Formula, Space group, System, experimental value, Method, Remark, Result
Ba2TiSnO6, Amm2, "+2% uniaxial strain along [001], other dimensions held", -, PBE, -, strain-induced change in total energy 2.919 meV per atom; uniaxial stress (tension positive) 3.604 GPa
orthorhombic Mo3Nb, Cmmm, +2% uniaxial strain along [010], -, r2SCAN, -, electronic density of states near the Fermi level (within about 0.2 eV) 0.478 states/eV per atom; mean Fermi speed 7.421 10⁵ m/s; strain-induced change in total energy 4.750 meV per atom; uniaxial stress (tension positive) 4.877 GPa
zinc-blende ZnSe, F-43m, -, "band gap 2.58 eV (298 K, direct)", B3PW91, -, calculated smallest valence-to-conduction band gap at the same k-point 2.595 eV
In3Ga2AlN6, Cm, +3.6% shear strain between [001] and [010], -, MACE-MPA-0 (machine-learned potential), -, strain-induced change in total energy 3.312 meV per atom; shear stress 2.173 GPa
monoclinic TaLuO4, P21, -, -, AM05, doubtful, orientationally averaged effective hole mass (harmonic average) 3.887 m_e
rhombohedral Si2CrMo2N5, R3m, -, -, r2SCAN, not the ground state, magnetic moment 0.30 μB per atom
CuSbC2O6, R-3, -, -, PBEsol, doubtful, electron effective mass 1.67 m_e
tetragonal ScSi2TaO8, I-4m2, "+2% uniaxial strain along [001], other dimensions held", -, HSE06, -, calculated energy band gap 5.05 eV
monoclinic CrMo5N6, C2/m, -3% biaxial strain in the (001) plane, -, SevenNet-0 (machine-learned potential), -, strain-induced change in total energy 32.47 meV per atom; average of the two in-plane principal stresses (tension taken as positive) -18.59 GPa
orthorhombic Cu2SeSO8, Amm2, -, -, PBEsol, -, largest local spin magnetic moment μ_spin 0.648 Bohr magnetons
monoclinic NiTi3Si4, Pm, -1.5% uniaxial strain along [001], -, MACE-MPA-0 (machine-learned potential), -, V/N 13.9 Å³ per atom
trigonal In3NSb2, P3m1, -, -, r2SCAN, -, theoretical density 5.923 g/cm3; average nearest-neighbor distance 2.507 Å; unit-cell edge length a 4.258 Å; c-axis length 10.75 Å; average Sb-site bond length (4 nearest neighbors) 2.773 Å